triclinic BaSrYWO6 (space group P-1) by HSE06 -> calculated band gap Eg 0.44 eV
trigonal AlGeP (space group P3m1) by derived from r2SCAN and from AFQMC on cohesion (with the RPA's size correction) -> E_coh/V (AFQMC) 0.1953 eV/Å³
half-Heusler NbCoSb (space group F-43m) by r²SCAN -> G-modulus 59 GPa, modulus of elasticity 157 GPa
monoclinic Rb3Hg4Bi2 (space group C2/m) by r2SCAN+rVV10 -> compression modulus 20 GPa
orthorhombic ordered Mg0.5Hg0.5Se (space group Pmn21) by the RPA on the bulk modulus (on r2SCAN's orbitals) -> RPA bulk modulus 47.9 GPa
Ba3Bi2O8 (space group R-3m), (11-23) surface by r²SCAN -> surface energy 0.51 J m⁻²
tetragonal Sr2TcO4 (space group I4/mmm) by r²SCAN -> maximum local magnetic moment 1.47 μ_B, μ0M 0.00 T, energetic preference for ferromagnetism over the lowest-lying alternative ordering -320 meV per magnetic atom
ZrNi3Ga2 (space group P63/mmc) by r²SCAN (remark: the magnetic order is undecided) -> magnetic moment per atom 0.00 Bohr magnetons per atom
rhombohedral AsTe3 (space group R-3m) by r2SCAN+rVV10 -> average volume per atom 28.5 Å³/atom
monoclinic MnTaOF5·4H2O (space group P21), (11-1) surface plane by r2SCAN+U+rVV10 -> surface energy 0.24 J m⁻²
Fe5Ga2B2 (space group Cmce) by r2SCAN+DMFT at 600 K with a fixed double counting -> magnetic-ion share of the DMFT DOS at the gap edge where that share is smaller (0 if gapless or if a wide band sets the gap) 0.00 %
orthorhombic MgSb2Se4 (space group Cmc21), (012) surface plane by r2SCAN+rVV10 (remark: may be polar) -> surface energy 0.32 J m⁻²
triclinic As2Cl4 (space group P-1) by HSE06 -> calculated direct gap Eg^dir 3.57 eV
orthorhombic Ta2MnAl3 (space group Cmcm) by r²SCAN -> compression modulus 163 GPa
tetragonal PbZrO4 (space group I41/a) by AFQMC on cohesion (against r2SCAN) -> auxiliary-field quantum Monte Carlo correction to the cohesive energy 0.19 eV per atom
Mg3NiO4 (space group Pm-3m), transition: Néel by r2SCAN+U fit to orders -> mean-field T_N from exchange constants fitted to magnetic orderings 496 K, Curie–Weiss temperature ΘCW from exchange parameters fitted to magnetic orderings -573 K, spin-wave bandwidth (total-energy mapping method) 126 meV, spin-wave velocity (total-energy mapping) 46.4 km/s
monoclinic Li5Ni2Fe5O12 (space group C2) by r2SCAN+U -> average volume per atom 9.0 Å³/atom
rhombohedral Sn2Te5 (space group R3m) by rev-vdW-DF2 -> average volume per atom 32.5 Å³/atom
Fe3H9S2O15 (space group P1) by r2SCAN+U+rVV10 -> enthalpy of formation -1.39 eV per atom
tetragonal Fe5Si2B (space group I4/mcm), (100) surface plane by r²SCAN -> surface energy 2.37 J m⁻²
In2AlAsS3 (space group Cm), (11-1) surface by r2SCAN+rVV10 -> surface energy 0.56 J m⁻²
Mn2Ir3Al (space group Cmmm) by r²SCAN -> average volume per atom 13.8 Å³/atom
hexagonal Sc2NbNi9 (space group P63/mmc), (0001) surface plane, non-spin-polarized by r²SCAN -> surface energy 2.07 J m⁻²
orthorhombic NdNiGe3 (space group Cmmm) by r2SCAN+rVV10 -> enthalpy of formation -0.65 eV per atom
V3O6(AsO4) (space group P-4m2) by r2SCAN+U -> ε at σ_max in tension 12 %, ideal tensile strength along the c axis 1.20 GPa
orthorhombic TaVNi (space group Amm2) by r²SCAN -> compression modulus 223 GPa
Sc6Te2Se (space group P-62m) by r²SCAN -> compression modulus 81 GPa
rhombohedral Tl2NiMn2O6 (space group R-3) by r2SCAN+U -> enthalpy of formation -1.48 eV per atom
monoclinic LiSbS2 (space group C2/c) by r²SCAN -> calculated density 3.71 g cm⁻³, formation energy with respect to competing phases 15 meV atom⁻¹, E_coh 3.28 eV per atom
orthorhombic AgAsSe (space group Pnma) by the RPA on formation and cohesion (on r2SCAN's orbitals) -> atomisation energy per atom within the random phase approximation (RPA) 2.69 eV per atom
monoclinic Sb2TeS2 (space group C2/m) by r2SCAN+rVV10 -> G-modulus 12 GPa, modulus of elasticity 31 GPa
trigonal Li2CdO2 (space group P-3m1) by r²SCAN -> calculated density 5.19 g cm⁻³, formation energy with respect to competing phases -2 meV atom⁻¹, E_coh 3.66 eV per atom